DFT results

KₓNa₁₋ₓTaO₃ (x = 0.5)/LaAlₓIn₁₋ₓO₃ (x = 0.5) interface, pseudomorphic on SrTiO₃(001) | a dielectric-dependent hybrid+SOC (remark: this method failed a lab check: barrier for electrons) | conduction band discontinuity ΔEc (positive if higher in the second layer) 2.443 eV
CdS₀.₅Se₀.₂₅Te₀.₂₅/CdₓMg₁₋ₓSe (x = 0.9375) interface, pseudomorphic on ZnTe(001) | HSE06+SOC | conduction band discontinuity ΔEc (positive if higher in the second layer) -0.084 eV | valence band discontinuity ΔEv (positive if higher in the first layer) 0.197 eV | calculated Eg(first layer) 1.385 eV | calculated Eg(second layer) 1.499 eV
GaAs/GaAs₁₋ₓSbₓ (x = 0.1875) interface, pseudomorphic on Al₀.₈₇₅Ga₀.₁₂₅As(001) | HSE06+SOC | conduction band discontinuity ΔEc (positive if higher in the second layer) -0.009 eV | valence band discontinuity ΔEv (positive if higher in the first layer) -0.283 eV | calculated Eg(first layer) 1.274 eV | calculated Eg(second layer) 0.982 eV
Si₁₋ₓGeₓ (x = 0.46875)/Si₁₋ₓGeₓ (x = 0.25) interface, pseudomorphic on Si₀.₇₅Ge₀.₂₅(110) | HSE06+SOC | conduction band discontinuity ΔEc (positive if higher in the second layer) -0.078 eV | valence band discontinuity ΔEv (positive if higher in the first layer) 0.231 eV | calculated Eg(first layer) 0.882 eV | calculated Eg(second layer) 1.035 eV
MgSe₁₋ₓTeₓ (x = 0.0625)/CdS₁₋ₓTeₓ (x = 0.375) interface, pseudomorphic on MgSe₀.₉₃₇₅Te₀.₀₆₂₅(110) | HSE06+SOC | conduction band discontinuity ΔEc (positive if higher in the second layer) -1.030 eV | valence band discontinuity ΔEv (positive if higher in the first layer) -0.896 eV | calculated Eg(first layer) 3.204 eV | calculated Eg(second layer) 1.278 eV
InₓAl₁₋ₓSb (x = 0.5625)/InAs₁₋ₓSbₓ (x = 0.8125) interface, pseudomorphic on InSb(001) | HSE06+SOC (remark: a layer has next to no gap) | conduction band discontinuity ΔEc (positive if higher in the second layer) -0.662 eV | valence band discontinuity ΔEv (positive if higher in the first layer) -0.072 eV | calculated Eg(first layer) 0.604 eV | calculated Eg(second layer) -0.130 eV
SrSnO₃/CaZrO₃ interface, pseudomorphic on CaZrO₃(001) | a dielectric-dependent hybrid+SOC (remark: this method failed a lab check: barrier for electrons) | conduction band discontinuity ΔEc (positive if higher in the second layer) 1.944 eV
InAs0.4375P0.5625/In0.375Al0.625As on InP(001) | HSE06+SOC | conduction band discontinuity ΔEc (positive if higher in the second layer) 0.607 eV | valence band discontinuity ΔEv (positive if higher in the first layer) 0.107 eV | calculated Eg(first layer) 0.896 eV | calculated Eg(second layer) 1.611 eV